Computed values

When initially bare tetragonal SrTiO3(001), TiO2-ended, after adsorbing 14.9 HF per nm² (1.21 nm² cell) is calculated with r2SCAN+rVV10 (remark: a rebuilt layer, which a real surface needn't reach; from a provisional projection), the mean ICOHP per H-O bond, added H with 1 O neighbors is -9.29 eV and the ⟨ICOBI⟩(H–O), added H, CN_O = 1 is 0.75.